Calculated properties

| crystal | symmetry | system | functional | length of lattice vector a [Å] | c-axis lattice parameter [Å] | D_calc [g/cm³] | average nearest-neighbor distance ⟨d_NN⟩ [Å] | shortest Ca nearest-neighbour distance [Å] | longest Ca–neighbour distance in the first coordination sphere [Å] |
|---|---|---|---|---|---|---|---|---|---|
| CaNi2O4 | I41/a | +2.4% biaxial strain in the (001) plane | PBEsol | 5.742 | 9.328 | 4.782 | 1.900 | 2.440 | 2.473 |